When orthorhombic Nb₂TaO₇F in Cmmm, #65 is calculated with r²SCAN shifted to the HSE06 gap, the threshold energy for direct absorption of 1 per micrometer is 3.89 eV, the computed E_onset − E_g is 0.69 eV, the threshold energy for direct absorption of 10 per micrometer is 4.17 eV, the absorption coefficient at 589 nm from direct transitions is 0.00 per μm and the photovoltaic efficiency limit of a 0.5 μm film from direct optical transitions is 0.1 %.

We ran r²SCAN shifted to the HSE06 gap on SrCa2N2 in P-3m1 and found that its threshold energy for direct absorption of 1 per micrometer is 2.97 eV, its computed E_onset − E_g is 0.36 eV, its threshold energy for direct absorption of 10 per micrometer is 3.51 eV, its absorption coefficient at 589 nm from direct transitions is 0.00 per μm and its photovoltaic efficiency limit of a 0.5 μm film from direct optical transitions is 4.1 %.

We ran r²SCAN+U+rVV10 shifted to the HSE06 gap on monoclinic Fe₂Cl₃F in C2/m, #12 and found that its threshold energy for direct absorption of 1 per micrometer is 3.71 eV, its computed E_onset − E_g is 0.05 eV, its threshold energy for direct absorption of 10 per micrometer is 5.93 eV, its absorption coefficient at 589 nm from direct transitions is 0.00 per μm and its photovoltaic efficiency limit of a 0.5 μm film from direct optical transitions is 0.3 %.

We ran r²SCAN shifted to the HSE06 gap on SrVO3Cl in Pnma and found that its threshold energy for direct absorption of 1 per micrometer is 3.55 eV, its computed E_onset − E_g is 0.12 eV, its threshold energy for direct absorption of 10 per micrometer is 4.59 eV, its absorption coefficient at 589 nm from direct transitions is 0.00 per μm and its photovoltaic efficiency limit of a 0.5 μm film from direct optical transitions is 0.9 %.

When triclinic Nb₄Fe₂BaO₁₄ in P-1, #2 is calculated with r²SCAN+U shifted to the HSE06 gap, the threshold energy for direct absorption of 1 per micrometer is 4.04 eV, the computed E_onset − E_g is 0.04 eV, the threshold energy for direct absorption of 10 per micrometer is 4.26 eV, the absorption coefficient at 589 nm from direct transitions is 0.00 per μm and the photovoltaic efficiency limit of a 0.5 μm film from direct optical transitions is 0.0 %.

When BaBi2F12 in P-1 is calculated with r²SCAN+rVV10 shifted to the HSE06 gap, the threshold energy for direct absorption of 1 per micrometer is 4.88 eV, the computed E_onset − E_g is 0.04 eV, the threshold energy for direct absorption of 10 per micrometer is 5.20 eV, the absorption coefficient at 589 nm from direct transitions is 0.00 per μm and the photovoltaic efficiency limit of a 0.5 μm film from direct optical transitions is 0.0 %.

When trigonal Ta₂MgSr₃O₉ in P-3m1, #164 is calculated with r²SCAN shifted to the HSE06 gap, the threshold energy for direct absorption of 1 per micrometer is 5.39 eV, the computed E_onset − E_g is 0.52 eV, the threshold energy for direct absorption of 10 per micrometer is 5.77 eV, the absorption coefficient at 589 nm from direct transitions is 0.00 per μm and the photovoltaic efficiency limit of a 0.5 μm film from direct optical transitions is 0.0 %.

We ran r²SCAN shifted to the HSE06 gap on tetragonal Zr₂SrBa₂O₇ in I4/mmm, #139 and found that its threshold energy for direct absorption of 1 per micrometer is 5.25 eV, its computed E_onset − E_g is 0.47 eV, its threshold energy for direct absorption of 10 per micrometer is 5.73 eV, its absorption coefficient at 589 nm from direct transitions is 0.00 per μm and its photovoltaic efficiency limit of a 0.5 μm film from direct optical transitions is 0.0 %.

When triclinic AgRb₆F₈ in P-1, #2 is calculated with r²SCAN shifted to the HSE06 gap, the threshold energy for direct absorption of 1 per micrometer is 3.76 eV, the computed E_onset − E_g is 0.86 eV, the threshold energy for direct absorption of 10 per micrometer is 4.99 eV, the absorption coefficient at 589 nm from direct transitions is 0.00 per μm and the photovoltaic efficiency limit of a 0.5 μm film from direct optical transitions is 0.2 %.

When triclinic Ca(HSeO₃)₂·H₂O in P-1, #2 is calculated with r²SCAN shifted to the HSE06 gap, the threshold energy for direct absorption of 1 per micrometer is 5.98 eV, the computed E_onset − E_g is 0.13 eV, the threshold energy for direct absorption of 10 per micrometer is 6.36 eV, the absorption coefficient at 589 nm from direct transitions is 0.00 per μm and the photovoltaic efficiency limit of a 0.5 μm film from direct optical transitions is 0.0 %.

When triclinic C₃H₁₁ClNOP in P-1, #2 is calculated with r²SCAN+rVV10 shifted to the HSE06 gap, the threshold energy for direct absorption of 1 per micrometer is 6.70 eV, the computed E_onset − E_g is 0.10 eV, the threshold energy for direct absorption of 10 per micrometer is 7.25 eV, the absorption coefficient at 589 nm from direct transitions is 0.00 per μm and the photovoltaic efficiency limit of a 0.5 μm film from direct optical transitions is 0.0 %.

We ran r²SCAN+rVV10 shifted to the HSE06 gap on monoclinic NpBrCl₂ in Cc, #9 and found that its threshold energy for direct absorption of 1 per micrometer is 3.38 eV, its computed E_onset − E_g is 0.25 eV, its threshold energy for direct absorption of 10 per micrometer is 4.28 eV, its absorption coefficient at 589 nm from direct transitions is 0.00 per μm and its photovoltaic efficiency limit of a 0.5 μm film from direct optical transitions is 1.8 %.

We ran r²SCAN+rVV10 shifted to the HSE06 gap on monoclinic ordered Cs₀.₄Rb₀.₆Br in C2/m, #12 and found that its threshold energy for direct absorption of 1 per micrometer is 5.30 eV, its computed E_onset − E_g is 0.11 eV, its threshold energy for direct absorption of 10 per micrometer is 6.06 eV, its absorption coefficient at 589 nm from direct transitions is 0.00 per μm and its photovoltaic efficiency limit of a 0.5 μm film from direct optical transitions is 0.0 %.

When monoclinic Ca₄GdO₁₀B₃ in Cm, #8 is calculated with r²SCAN shifted to the HSE06 gap, the threshold energy for direct absorption of 1 per micrometer is 6.36 eV, the computed E_onset − E_g is 0.17 eV, the threshold energy for direct absorption of 10 per micrometer is 7.55 eV, the absorption coefficient at 589 nm from direct transitions is 0.00 per μm and the photovoltaic efficiency limit of a 0.5 μm film from direct optical transitions is 0.0 %.

We ran r²SCAN+rVV10 shifted to the HSE06 gap on trigonal Sr₃SeS₂ in P-3m1, #164 and found that its threshold energy for direct absorption of 1 per micrometer is 3.74 eV, its computed E_onset − E_g is 0.55 eV, its threshold energy for direct absorption of 10 per micrometer is 3.96 eV, its absorption coefficient at 589 nm from direct transitions is 0.00 per μm and its photovoltaic efficiency limit of a 0.5 μm film from direct optical transitions is 0.3 %.

When trigonal K₃MoP₂O₈ in P-3m1, #164 is calculated with r²SCAN+U shifted to the HSE06 gap, the threshold energy for direct absorption of 1 per micrometer is 4.21 eV, the computed E_onset − E_g is 0.59 eV, the threshold energy for direct absorption of 10 per micrometer is 4.33 eV, the absorption coefficient at 589 nm from direct transitions is 0.00 per μm and the photovoltaic efficiency limit of a 0.5 μm film from direct optical transitions is 0.0 %.

When monoclinic C₁₅H₁₄FNO₂ in C2, #5 is calculated with r²SCAN+rVV10 shifted to the HSE06 gap, the threshold energy for direct absorption of 1 per micrometer is 3.75 eV, the computed E_onset − E_g is 0.21 eV, the threshold energy for direct absorption of 10 per micrometer is 3.79 eV, the absorption coefficient at 589 nm from direct transitions is 0.00 per μm and the photovoltaic efficiency limit of a 0.5 μm film from direct optical transitions is 0.4 %.

We ran r²SCAN+U shifted to the HSE06 gap on monoclinic NaCo₂(SeO₄)₂(OH)·H₂O in Cm, #8 and found that its threshold energy for direct absorption of 1 per micrometer is 4.78 eV, its computed E_onset − E_g is 0.70 eV, its threshold energy for direct absorption of 10 per micrometer is 5.87 eV, its absorption coefficient at 589 nm from direct transitions is 0.00 per μm and its photovoltaic efficiency limit of a 0.5 μm film from direct optical transitions is 0.0 %.

We ran r²SCAN+rVV10 shifted to the HSE06 gap on Ca3PbTe4 in Cmmm and found that its threshold energy for direct absorption of 1 per micrometer is 3.01 eV, its computed E_onset − E_g is 0.32 eV, its threshold energy for direct absorption of 10 per micrometer is 3.32 eV, its absorption coefficient at 589 nm from direct transitions is 0.00 per μm and its photovoltaic efficiency limit of a 0.5 μm film from direct optical transitions is 4.5 %.

When monoclinic AuCs₄HF₂ in P2/m, #10 is calculated with r²SCAN+rVV10 shifted to the HSE06 gap, the threshold energy for direct absorption of 1 per micrometer is 3.46 eV, the computed E_onset − E_g is 0.33 eV, the threshold energy for direct absorption of 10 per micrometer is 3.97 eV, the absorption coefficient at 589 nm from direct transitions is 0.00 per μm and the photovoltaic efficiency limit of a 0.5 μm film from direct optical transitions is 1.7 %.

When monoclinic CdSb₂F₈ in C2/m, #12 is calculated with r²SCAN+rVV10 shifted to the HSE06 gap, the threshold energy for direct absorption of 1 per micrometer is 5.53 eV, the computed E_onset − E_g is 0.08 eV, the threshold energy for direct absorption of 10 per micrometer is 5.98 eV, the absorption coefficient at 589 nm from direct transitions is 0.00 per μm and the photovoltaic efficiency limit of a 0.5 μm film from direct optical transitions is 0.0 %.

We ran r²SCAN shifted to the HSE06 gap on KBS4O12Cl4 in Cc and found that its threshold energy for direct absorption of 1 per micrometer is 6.73 eV, its computed E_onset − E_g is 0.13 eV, its threshold energy for direct absorption of 10 per micrometer is 7.30 eV, its absorption coefficient at 589 nm from direct transitions is 0.00 per μm and its photovoltaic efficiency limit of a 0.5 μm film from direct optical transitions is 0.0 %.

We ran r²SCAN+rVV10 shifted to the HSE06 gap on C20H14ClNO2 in P-1 and found that its threshold energy for direct absorption of 1 per micrometer is 3.06 eV, its computed E_onset − E_g is 0.07 eV, its threshold energy for direct absorption of 10 per micrometer is 3.21 eV, its absorption coefficient at 589 nm from direct transitions is 0.00 per μm and its photovoltaic efficiency limit of a 0.5 μm film from direct optical transitions is 3.9 %.

We ran r²SCAN+rVV10 shifted to the HSE06 gap on tetragonal Ba₂AtBrF₂ in P4mm, #99 and found that its threshold energy for direct absorption of 1 per micrometer is 5.18 eV, its computed E_onset − E_g is 0.13 eV, its threshold energy for direct absorption of 10 per micrometer is 5.87 eV, its absorption coefficient at 589 nm from direct transitions is 0.00 per μm and its photovoltaic efficiency limit of a 0.5 μm film from direct optical transitions is 0.0 %.

We ran r²SCAN shifted to the HSE06 gap on rhombohedral Rb₂SrSe₂O₈ in R-3m, #166 and found that its threshold energy for direct absorption of 1 per micrometer is 6.72 eV, its computed E_onset − E_g is 0.65 eV, its threshold energy for direct absorption of 10 per micrometer is 7.14 eV, its absorption coefficient at 589 nm from direct transitions is 0.00 per μm and its photovoltaic efficiency limit of a 0.5 μm film from direct optical transitions is 0.0 %.

When orthorhombic BiCl₃ in Pnma, #62 is calculated with r²SCAN shifted to the HSE06 gap + spin-orbit coupling, the threshold energy for direct absorption of 1 per micrometer is 3.65 eV, the computed E_onset − E_g is 0.11 eV, the threshold energy for direct absorption of 10 per micrometer is 3.73 eV, the absorption coefficient at 589 nm from direct transitions is 0.00 per μm and the photovoltaic efficiency limit of a 0.5 μm film from direct optical transitions is 0.7 %.

We ran r²SCAN+rVV10 shifted to the HSE06 gap on K3AtBr2 in P-3m1 and found that its threshold energy for direct absorption of 1 per micrometer is 4.13 eV, its computed E_onset − E_g is 0.08 eV, its threshold energy for direct absorption of 10 per micrometer is 5.66 eV, its absorption coefficient at 589 nm from direct transitions is 0.00 per μm and its photovoltaic efficiency limit of a 0.5 μm film from direct optical transitions is 0.0 %.

When triclinic PaMnCd₂O₆ in P-1, #2 is calculated with r²SCAN+U shifted to the HSE06 gap, the threshold energy for direct absorption of 1 per micrometer is 3.32 eV, the computed E_onset − E_g is 0.19 eV, the threshold energy for direct absorption of 10 per micrometer is 4.34 eV, the absorption coefficient at 589 nm from direct transitions is 0.00 per μm and the photovoltaic efficiency limit of a 0.5 μm film from direct optical transitions is 1.5 %.

We ran r²SCAN shifted to the HSE06 gap on orthorhombic Be₄H₇Br in Pmn2₁, #31 and found that its threshold energy for direct absorption of 1 per micrometer is 6.58 eV, its computed E_onset − E_g is 0.15 eV, its threshold energy for direct absorption of 10 per micrometer is 6.90 eV, its absorption coefficient at 589 nm from direct transitions is 0.00 per μm and its photovoltaic efficiency limit of a 0.5 μm film from direct optical transitions is 0.0 %.

We ran r²SCAN shifted to the HSE06 gap on triclinic BaCu₂P₂O₈ in P-1, #2 and found that its threshold energy for direct absorption of 1 per micrometer is 4.00 eV, its computed E_onset − E_g is 0.03 eV, its threshold energy for direct absorption of 10 per micrometer is 4.35 eV, its absorption coefficient at 589 nm from direct transitions is 0.00 per μm and its photovoltaic efficiency limit of a 0.5 μm film from direct optical transitions is 0.0 %.

When monoclinic C₂H₈Co₂O₈P₂ in P2₁/c, #14 is calculated with r²SCAN+rVV10 shifted to the HSE06 gap, the threshold energy for direct absorption of 1 per micrometer is 4.92 eV, the computed E_onset − E_g is 0.20 eV, the threshold energy for direct absorption of 10 per micrometer is 5.86 eV, the absorption coefficient at 589 nm from direct transitions is 0.00 per μm and the photovoltaic efficiency limit of a 0.5 μm film from direct optical transitions is 0.0 %.

When Tl2PbPaCl8 in Pmmm is calculated with r²SCAN+rVV10 shifted to the HSE06 gap, the threshold energy for direct absorption of 1 per micrometer is 4.23 eV, the computed E_onset − E_g is 1.15 eV, the threshold energy for direct absorption of 10 per micrometer is 5.32 eV, the absorption coefficient at 589 nm from direct transitions is 0.00 per μm and the photovoltaic efficiency limit of a 0.5 μm film from direct optical transitions is 0.4 %.